| formula | space group | method | result |
|---|---|---|---|
| Ca5P8 | C2/m | DFT (r2SCAN) | hydrostatic pressure coefficient of the energy gap -26.1 meV/GPa; theoretical V(dE_g/dV) 1.47 eV; theoretical V(∂Eg^dir/∂V) 1.58 eV; bulk modulus 56.4 GPa |
| MoNaO₆Te | P-31c | DFT (r2SCAN) | average spin moment per Mo atom including induced moments 0.81 Bohr magnetons |
| intermetallic WCrIr₆ | P-6m2 | DFT (r2SCAN) | imaginary part of the interband dielectric function at 3 eV 36; imaginary part of the interband dielectric function at 5 eV 12 |
| GePd₆Sb | P4/mmm | DFT (r2SCAN) | average Pd Bader charge -0.19 e; average Ge Bader charge 0.47 e; average Sb Bader charge 0.65 e |
| ClHI₂K₄ | P2/m | r2SCAN+rVV10 shifted to the HSE06 gap | refractive index at 589 nm for light polarized along a 1.69; refractive index along the b axis at 589 nm 1.70; refractive index along c* at a wavelength of 589 nm 1.71 |
| C₁₉H₁₉NO | Cc | hybrid DFT (HSE06) | theoretical E_gap 4.43 eV |
| Pt3In2Sn2 | C2/m | hybrid DFT (HSE06) | theoretical E_gap 0.00 eV |
| SrPt2InSi | P4/nmm | DFT (r2SCAN) | imaginary part of the interband dielectric function at 3 eV 6.2; imaginary part of the interband dielectric function at 5 eV 5.7 |